Calculated properties

ZnC2 (zinc carbide) (P-3m1, trigonal) / DFT-LDA / mean atomic volume: 11.1 Å³/atom
RaSbO3 (Fm-3m, cubic) / r2SCAN+rVV10 / mean atomic volume: 15.6 Å³/atom
β-divanadium pentoxide / r2SCAN meta-GGA / static relative permittivity: 28.7; vs experiment: V2O5 (Pmmn): static permittivity = 13.8
TlLaSe2 (R-3m, rhombohedral) / r2SCAN meta-GGA / mean atomic volume: 32.4 Å³/atom
beta-tricadmium tellurate, temperature: 300 / Boltzmann equation in PET-MAD, on a structure that the potential relaxed and DFT didn't / direction-averaged lattice thermal conductivity at 300 K from the phonon BTE with a machine-learning interatomic potential: 4.56 W m⁻¹ K⁻¹ / lattice thermal conductivity along the most conductive direction at 300 K from the Boltzmann transport equation with a machine-learned potential: 4.88 W m⁻¹ K⁻¹ / lowest principal lattice thermal conductivity (LTC) at 300 K from a phonon BTE calculation with a machine learning potential (MLP): 3.91 W m⁻¹ K⁻¹ / κL,max/κL,min at 300 K (MLIP, BTE): 1.25 / MLIP-BTE average κ_lat at 300 K with no isotope scattering: 4.58 W m⁻¹ K⁻¹ / mode-averaged relative phonon linewidth ⟨Γ/ω⟩ (MLFF + BTE, 300 K): 3.4 %
PbSnF4 (lead tin tetrafluoride) (R-3m, rhombohedral) / r2SCAN meta-GGA / mean atomic volume: 16.9 Å³/atom
δ-GaSe (P63mc) / the Wannier-Mott model (on r2SCAN's masses and permittivity) / Wannier exciton Bohr radius aX: 37.0 Å / Eb (Wannier-Mott): 0.029 eV
NaAlI4 (sodium aluminum iodide) (I-4, tetragonal) / r2SCAN, of the electrons alone, at long wavelengths / optical anisotropy Δn: 0.014 / real part of the refractive index: 1.760
Li2Si2O5 (LS2) (Ccc2, orthorhombic) / HSE06 hybrid DFT / calculated bandgap: 7.13 eV
TcCoAlSi (F-43m, cubic) / DFT (PBEsol) / electron-phonon-coupling-weighted log-average phonon energy: 21.6 meV / λ⟨ω²⟩: 170 meV²
RbBF4 (rubidium fluoroborate) (I4_1/amd, tetragonal) / HSE06 hybrid DFT / calculated minimum vertical gap between the valence and conduction bands: 10.40 eV
Zr2CdTe (Fm-3m, cubic) / r2SCAN+rVV10 / net magnetic moment μ: 0.00 μB per atom